Computed values

Calculations on a Sc-on-Hf substitution neighboring a W-on-Hf substitution in monoclinic hafnia (in its lowest form at each charge) with DD-r2SCAN (remark: the supercell may bias an open shell's anisotropy; not checked against measurements) yield a slope of the formation energy with tensile biaxial strain in the (001) plane (charge -1, Fermi level at the valence band top) of 11 meV/% and a slope of the formation energy with tensile strain under uniaxial stress along [100] (charge -1, Fermi level at the valence band top) of -40 meV/%.

Calculations on HCOOH on C₂H₅/Ru(0001) at a precoverage of 4.9 C₂H₅/nm² (1.02 nm² cell) with rev-vdW-DF2 (remark: the layer has a lower arrangement that the search missed; the search may have missed a lower arrangement of the layer) yield a net Bader charge on the adsorbate of -0.14 e, a work function change on adsorption of -0.23 eV and a highest harmonic wavenumber of the adsorbate of 2965 cm-1.

Calculations on AlP:C (F-43m, N_C = 3.8×10²⁰ cm⁻³, 1.56% of P sites) (periodic array of neutral dopants, at the undoped r2SCAN lattice, no spin-orbit coupling) with TASK on r2SCAN geometries (remark: the same calculation in HSE06 missed its lab check) yield a calculated change in the band gap (undoped host with as many holes in jellium) of 0.015 eV, an optical effective mass (undoped host with as many holes in jellium) of 0.619 m_e and a unscreened plasma energy (undoped host with as many holes in jellium) of 0.920 eV.

Calculations on the reaction Me-amd* + H2O2* → HMe-amd* + OOH* on Co(0001) (HMe-amd: N,N'-dimethylacetamidine, Me-amd: N,N'-dimethylacetamidinate) with harmonic transition-state theory on rev-vdW-DF2 (remark: this method missed its lab check on barriers; a reactant or product has no intact minimum) yield a log10 of the forward rate constant in s⁻¹ (200 °C, per site at unit coverages) of 11.7, a log10 of the forward rate constant in s⁻¹ (300 °C, per site at unit coverages) of 11.6 and a log10 of the forward rate constant in s⁻¹ (400 °C, per site at unit coverages) of 11.5.